Simulation summary

| Crystal | Symmetry | System | Functional | Remark | Result |
|---|---|---|---|---|---|
| MnCl$_2$ | Pnnm | - | r²SCAN+rVV10 | - | largest atomic moment 4.40 μB; magnetisation 0.00 T; lead of parallel spins over the best other order -56.9 meV per magnetic atom |
| LiCaP | Pnma | - | r2SCAN | - | density 2.27 g/cm³; energy above competing phases -81 meV/atom; cohesive energy 3.56 eV/atom |
| BeAs2O6 | C2 | - | diffusion Monte Carlo on cohesion (with LDA's fixed nodes) | - | cohesive energy by diffusion Monte Carlo 4.59 eV per atom |
| Ta2MoS8 | Pban | - | rev-vdW-DF2 | - | density 4.46 g/cm³; energy above competing phases 219 meV/atom |
| MgCoSb2 | P3 | - | r²SCAN+rVV10 | - | volume 22 Å³/atom |
| Pb$_8$Ti$_8$O$_{23}$ | Pm | - | r²SCAN+U | - | shear modulus 37 GPa; Young's modulus 93 GPa |
| GaTi$_3$N$_4$ | P3m1 | non-spin-polarized | r2SCAN | - | formation energy -1.5 eV/atom |
| Lu$_2$Co$_3$NiTl$_2$ | Pmm2 | - | r2SCAN | the magnetic order is undecided | largest atomic moment 1.87 μB; magnetisation 0.43 T; size of the spin polarisation at Fermi level 27 %; lead of parallel spins over the best other order -1 meV per magnetic atom |
| Ni$_2$SiTe$_4$ | C2/m | - | r²SCAN+rVV10 | - | calculated band gap 0.0 eV |
| SrZr(BO$_3$)$_2$ | R-3c | - | r2SCAN | - | density 4.00 g/cm³; energy above competing phases -4 meV/atom; cohesive energy 6.83 eV/atom |
| Y2PtP2S | C2/m | - | r²SCAN+rVV10 | - | calculated band gap 0.0 eV |
| MgAl$_2$SiC$_3$ | Pnma | - | r2SCAN | - | shear modulus 114 GPa; Young's modulus 276 GPa |
| RuIrO$_3$ | P2/m | - | r2SCAN | - | formation energy -0.9 eV/atom |
| Zn2FeScO5 | Pm | - | r²SCAN+U | - | largest atomic moment 3.81 μB; magnetisation 0.00 T; lead of parallel spins over the best other order -154 meV per magnetic atom |
| Mn$_2$Ga$_2$O$_5$ | P6$_3$/mmc | - | r²SCAN+U | - | formation energy -2.0 eV/atom |
| Ni$_4$Pd | R-3m | (0001) face | r²SCAN+rVV10 | - | surface energy 2.0 J/m2 |